According to PET-OMAD-S (machine-learned potential), the (11-20) SnGe$_{4}$S$_{3}$Te$_{2}$ surface (R3m) (film thickness 8.1 Å) has a surface energy per unit area of 0.2 J/m².

According to r2SCAN+rVV10, the (001) Ti$_{2}$Ni$_{3}$ surface (Cmcm) (film thickness 8.5 Å) (remark: doubtful: it includes the strain energy of another functional's geometry) has a surface energy per unit area of 2.3 J/m².

According to r2SCAN+D3(BJ)-ATM, the (100) facet of copper(II) tantalate (CuTa$_{2}$O$_{6}$) (Imm2) (film thickness 11.3 Å) (remark: doubtful: it includes the strain energy of another functional's geometry) has a surface energy per unit area of 1.3 J/m².

At the GGA-PBEsol level, the (001) Rb$_{4}$KI$_{5}$ surface (I4/mmm) (film thickness 18.1 Å) shows a surface energy per unit area of 0.1 J/m².